DFT results

Formula	System	Functional	Remark	Result
Mo-for-Ni substitution at the coincidence-type interphase boundary between (110)-oriented NiAl and (0001)-oriented Ru	Γ = 1/0.93 atoms/nm², 8:15 interface supercell, twisted by 30°, Ru lattice strained -0.2% and -2.2%	DFT-r2SCAN	this method missed its lab check; an idealized interface, with no sites tried inside the Ru; the conductor would break within itself first	Rice-Wang change in the work of separation per solute atom (negative if embrittling) (solute on the NiAl fracture surface) 0.59 eV; change in the work of separation per area (solute on the NiAl fracture surface) 0.10 J/m²
Ta occupying a Si site at the coincidence-site-lattice Σ5 (310)[001] symmetric tilt boundary in fluorite NiSi2	1 solute atom per 0.92 nm²	DFT-r2SCAN	not checked against measurements; may depend strongly on the coverage; the fracture surfaces are metastable; the cut leaves faces that lie above the crystal's plain ones	Rice-Wang change in the work of separation per solute atom (negative if embrittling) (solute at its most stable site on either fracture surface) 0.97 eV; change in the work of separation per area (solute at its most stable site on either fracture surface) 0.17 J/m²; free-surface segregation energy from its most stable form, off the lattice sites beside an empty Si site, in bulk NiSi2 (negative if bound) (solute at its most stable site on either fracture surface) -0.18 eV
indium impurity at the asymmetric Σ9 CSL boundary on (111)/(-1-15), tilted about [1-10], in fcc Cu	1 solute atom per 1.00 nm²	RPBE	only its sign in r2SCAN was checked against measurements	Rice-Wang change in the work of separation per solute atom (negative if embrittling) (solute at its most stable site on either fracture surface) -0.51 eV
Cu at the Σ3 (112)[1-10] symmetric tilt grain boundary of bcc W	1 solute atom per 0.74 nm²	DFT-PBEsol	only its sign in r2SCAN was checked against measurements	Rice-Wang change in the work of separation per solute atom (negative if embrittling) (solute at its most stable site on either fracture surface) -1.23 eV